Simulation summary

Q: What does rev-vdW-DF2 give for a two-dimensional structure of ordered GeSe₀.₅Te₀.₅ (double layer, interlayer rotation 180°, Se at the Te top site) (remark: doubtful)?
A: The vacuum work function is 3.7 eV.

Q: What does r2SCAN give for a two-dimensional structure of Ti₂PSe₂ (double layer, interlayer rotation 180°, Se at the P top site)?
A: The vacuum work function is 5.4 eV.

Task: estimate the HSE06 result for a two-dimensional structure of Mn₂SSe₂ (double layer, interlayer rotation 180°, Se at the S top site).
Answer: vacuum work function 5.9 eV

Q: What does HSE06+D3(BJ) give for a two-dimensional structure of Ni₂AsSe₂?
A: The vacuum work function is 5.5 eV.

Task: estimate the rSCAN result for a two-dimensional structure of ordered Sn₀.₅Ge₀.₅Te (0°-stacked bilayer with Sn directly above non-interfacial Te) (remark: doubtful).
Answer: vacuum work function 5.0 eV

Task: estimate the r2SCAN result for a two-dimensional structure of WSTe (double layer, interlayer rotation 180°, S at the Te top site) (remark: doubtful).
Answer: vacuum work function 3.1 eV

Q: What does rVV10 give for a two-dimensional structure of CoSe (two stacked monolayers, same orientation, selenium over hollow sites)?
A: The vacuum work function is 4.5 eV.

Task: estimate the LDA result for a two-dimensional structure of TaNbCSe₂ (bilayer, parallel stacking, Se over Nb) (remark: doubtful).
Answer: vacuum work function 5.3 eV

Q: What does HSE03 give for a two-dimensional structure of MnSeTe (bilayer, parallel stacking, Se over Te) (remark: doubtful)?
A: The vacuum work function is 4.9 eV.

Task: estimate the HSEsol result for a sheet of TaSe2 (two layers, parallel, Se over a deeper Se).
Answer: vacuum work function 4.8 eV

Q: What does r2SCAN+rVV10 give for a two-dimensional structure of Ta₂CSeTe (remark: doubtful)?
A: The vacuum work function is 5.1 eV.

Q: What does r2SCAN give for a two-dimensional structure of NiTe (bilayer, parallel stacking, Te over Ni)?
A: The vacuum work function is 4.7 eV.

Task: estimate the mBEEF result for a two-dimensional structure of InSb₂Se (double layer, interlayer rotation 180°, Sb at the Se top site) (remark: doubtful).
Answer: vacuum work function 5.5 eV

Q: What does TASK give for a two-dimensional structure of SnZnS₂ (180°-twisted bilayer, S-on-S stacking) (remark: doubtful)?
A: The vacuum work function is 2.5 eV.

Q: What does rVV10 give for a two-dimensional structure of PbSnSe₂ (2L, θ = 180°, Pb aligned over a subsurface Se atom) (remark: doubtful)?
A: The vacuum work function is 5.6 eV.

Q: What does rev-vdW-DF2 give for a two-dimensional structure of ZnSnO₃ (bilayer, 180° twist, O above subsurface O) (remark: doubtful)?
A: The vacuum work function is 5.7 eV.